Calculated properties

1. Nb5Te8 (C2/m): r2SCAN+rVV10 formation energy -0.53 eV/atom
2. MnGa4Al (I4/mcm): r2SCAN bulk modulus 71 GPa
3. rhombohedral Cs2Ac2IrO7 (R-3c): r2SCAN mean Bader charge (Cs) 0.83 e, mean Bader charge (Ac) 2.28 e, mean Bader charge (Ir) 2.21 e, mean Bader charge (O) -1.20 e
4. orthorhombic Mg3AuSn (Pmma): r2SCAN width of hyperbolic range 0.00 eV, mean interband ε2 from 800 to 2500 nm 32
5. monoclinic Ba4PSe2Cl (P2/m): r2SCAN+rVV10 electrons per atom (filled shells, Ba 5p) 6.0, band centre from the valence band top (filled shells, Ba 5p) -13.24 eV, electrons per atom (filled shells, P 3p) 5.0, band centre from the valence band top (filled shells, P 3p) -0.53 eV, electrons per atom (filled shells, Se 4p) 5.5, band centre from the valence band top (filled shells, Se 4p) -2.29 eV
6. monoclinic Na2DyTmSe4 (P2/m): r2SCAN+rVV10 electron effective mass 0.51 m_e
7. orthorhombic Ba2Pu2O7 (Imma): r2SCAN+U energy above hull 7 meV/atom, density 7.78 g/cm³
8. rhombohedral Mn2FeCr3O8 (R-3m): r2SCAN+U energy above hull 3 meV/atom, density 4.91 g/cm³
9. monoclinic Dy2Co3Ge5 (C2/c): r2SCAN mean Bader charge (Dy) 1.60 e, mean Bader charge (Co) -0.40 e, mean Bader charge (Ge) -0.40 e
10. orthorhombic Sr3Cu3Zn (Cmcm): r2SCAN interband ε2 (3 eV) 4.6, interband ε2 (5 eV) 2.9
11. La2Pd3CuAs4 (P-4m2): r2SCAN formation energy -0.94 eV/atom
12. monoclinic Na2Ca2OsO6 (C2/m): HSE06 computed least direct gap 1.63 eV
13. tetragonal SrGa2Te4 (I422): r2SCAN+rVV10 shifted to the HSE06 gap computed onset above band gap 1.32 eV, onset of direct absorption at 10 per μm 2.48 eV, direct absorption at 589 nm 0.37 per μm, efficiency of an ideal solar cell 0.5 μm thick by direct absorption 7.1 %
14. monoclinic BaScSe3 (C2/m): r2SCAN+rVV10 shear modulus 19.0 GPa, Young's modulus 48.8 GPa, Poisson ratio 0.29, density 4.78 g/cm³, hydrostatic bulk modulus 34.3 GPa, universal anisotropy index 1.2
15. orthorhombic NaInSeS (I212121): r2SCAN+rVV10 electron effective mass 0.27 m_e
16. rhombohedral Ni3GaGe3 (R-3): r2SCAN electrons per atom (filled shells, Ni 3d) 8.9, band centre from the Fermi level (filled shells, Ni 3d) -2.60 eV, electrons per atom (filled shells, Ga 4s) 1.2, band centre from the Fermi level (filled shells, Ga 4s) -7.52 eV, electrons per atom (filled shells, Ga 4p) 2.2, band centre from the Fermi level (filled shells, Ga 4p) -4.97 eV
17. orthorhombic TiCoAs (Pnma): r2SCAN mean Bader basin volume (Ti) 10.0 Å³, mean Bader basin volume (Co) 12.1 Å³, mean Bader basin volume (As) 17.8 Å³
18. Tl2GeAs2S6 (P-3): r2SCAN+rVV10 electron effective mass 0.38 m_e
19. Sc3OsO (Cmcm): r2SCAN computed band gap 0.00 eV
20. monoclinic Sc4NiRh (C2/c): r2SCAN nearest neighbours (Sc–Ni) 2.63 Å, nearest neighbours (Sc–Rh) 2.68 Å
21. cubic Ca3LaAs3 (P213): r2SCAN+rVV10 shifted to the HSE06 gap direct absorption at 589 nm 8.7 per μm, efficiency of an ideal solar cell 0.5 μm thick by direct absorption 28.2 %
22. tetragonal SrIrGa (P4/nmm): r2SCAN mean Bader basin volume (Sr) 22.2 Å³, mean Bader basin volume (Ir) 23.2 Å³, mean Bader basin volume (Ga) 26.1 Å³
23. trigonal Ta3V8Al (P3m1): r2SCAN permittivity at 633 nm (ε1) 1.3, permittivity at 633 nm (ε2) 30
24. tetragonal Cr3FeAl2 (P4mm): r2SCAN unscreened plasma energy of free electrons 1.76 eV, least unscreened plasma energy over polarisations 1.56 eV, lowest plasmon 17.89 eV, sunlight absorbed by an opaque piece 47 %, daylight through a 10 nm film 20 %, width of hyperbolic range 0.00 eV
25. tetragonal Li2Mg2IrAuIn2 (P-4m2): r2SCAN interband ε2 (0.5 eV) 71, interband ε2 (0.75 eV) 44, interband ε2 (1 eV) 21, interband ε2 (1.25 eV) 14, interband ε2 (1.5 eV) 8.1, interband ε2 (2 eV) 4.5
26. Ba12CaAu6 (Im-3): r2SCAN magnetic moment 0.04 μB/atom
27. hexagonal CoTe (P63/mmc): r2SCAN interband ε2 (0.5 eV) 27, interband ε2 (0.75 eV) 70, interband ε2 (1 eV) 34, interband ε2 (1.25 eV) 17, interband ε2 (1.5 eV) 22, interband ε2 (2 eV) 17
28. cubic LaCr2Al20 (Fd-3m): r2SCAN (remark: metallic, and in good metals electrons carry most of the heat) bulk over shear modulus 1.46, longitudinal sound speed 7.08 km/s, transverse sound speed 4.23 km/s, mean sound speed 4.68 km/s, Debye temperature 549 K, minimum lattice thermal conductivity 1.3 W/(m K)
29. orthorhombic Pd2GeAs (Pmc21): r2SCAN absorption of a small sphere in water (400 to 700 nm) 16 μm²/μm³, absorption of a small sphere in water (700 to 1350 nm) 4.9 μm²/μm³
30. tetragonal Pt9Ga2Sn (P4/mmm), 119Sn Mössbauer effect: r2SCAN isomer shift against CaSnO3 or SnO2 (Sn) 1.49 mm/s, quadrupole splitting (Sn) -0.21 mm/s, field gradient Vzz (Sn) 2.57 ×10²¹ V/m², field gradient's asymmetry (Sn) 0.00
31. tetragonal CeNiRuGe2 (P4/nmm): r2SCAN formation energy -0.71 eV/atom
32. LiMg4V3O12 (I-42d): r2SCAN shifted to the HSE06 gap onset of direct absorption at 1 per μm 4.98 eV, computed onset above band gap 0.05 eV, onset of direct absorption at 10 per μm 5.12 eV, direct absorption at 589 nm 0.00 per μm, efficiency of an ideal solar cell 0.5 μm thick by direct absorption 0.0 %